Calculated properties

rhombohedral HgZn₄S₅ [R3m]
functional: WC
me*: 0.12 mₑ

InAlN2 [C2], on the lattice of GaAlN2
functional: DFT-PBEsol
me*: 0.25 mₑ

tetragonal CaTiO₂S [P4/mmm]
functional: DFT (r2SCAN)
me*: 0.48 mₑ

trigonal BeCdZnSe₃ [P3m1]
functional: DFT-PBEsol
me*: 0.11 mₑ

tetragonal Ba₃SnS₅ [I4/mcm], biaxially strained by +2% in the (001) plane
functional: DFT-PBEsol
me*: 0.67 mₑ

24R-silicon carbide [R3m], biaxially strained by +2% in the (0001) plane
functional: mBJ
me*: 0.47 mₑ
lab value: unstrained SiC (phase not stated): electron mass 0.6 m_e (mean value)

tetragonal Ba₂ZrTiO₆ [P4/mmm], uniaxial strain ∥ [001]: +3%, transverse dimensions constant
functional: DFT (r2SCAN)
remark: doubtful
me*: 0.75 mₑ

tetragonal Ba₂HfPbO₆ [P4/mmm]
functional: DFT-PBEsol
remark: doubtful: the gap is so narrow that the bands may be inverted
me*: 0.17 mₑ

Mg3Zn3SSe5 [Cm]
functional: DFT (LDA)
me*: 0.14 mₑ

GeSi2N4 [Pm], -1.6% biaxial strain in the (100) plane
functional: PBE+D3(BJ)
me*: 0.48 mₑ

Mg2Cd3Te5 [R3m], -1% uniaxial strain along [0001]
functional: DFT-PBEsol
me*: 0.10 mₑ

orthorhombic SiGe₃O₈ [Immm]
functional: DFT-PBEsol
me*: 0.28 mₑ

ZrSnS2Se2 [P3m1], +1% uniaxial strain along [1-100]
functional: DFT (LDA)
remark: doubtful: the gap is so narrow that the bands may be inverted
me*: 0.38 mₑ

tetragonal PbSiS₄ [I4̄]
functional: DFT-PBEsol
me*: 0.57 mₑ

Ag2ZnHgAs2S6 [P1], on the lattice of Ag2CdHgAs2S6
functional: DFT (LDA)
me*: 0.50 mₑ

monoclinic zirconium dioxide [P2₁/c], biaxially strained by -0.5% in the (010) plane
functional: DFT-PBE
me*: 1.47 mₑ